First-principles data

According to HISS, the (110) surface of LiNaSe₂Zn (C2/m, monoclinic) (7.6 Å slab) has an electron affinity χ of 2.66 eV.
According to HSEsol, the (001) surface of NbPRu (Pnma, orthorhombic) (3.6 Å slab) has a calculated electronic band gap of 0.00 eV.
According to SOGGA, a neutral H interstitial defect in AlCa₃Na₃Sb₄ (P6₃mc, hexagonal) (44 atoms per supercell, pure elements as reference) (remark: doubtful) has an E_f of 0.94 eV.
At the r2SCAN level, substitutional Co (site 1 of 4) in Mn (I-43m, cubic) (1 in every 29 substituted) (remark: doubtful) shows a density of electronic states g(E) within roughly 0.4 eV on either side of the Fermi level of 0.817 states/eV per atom, a spin polarization near the Fermi level of 3.62 %, a net magnetic moment of the simulation cell (spin only) of 25.18 Bohr magnetons and a max. atomic spin moment ms of 3.884 Bohr magnetons.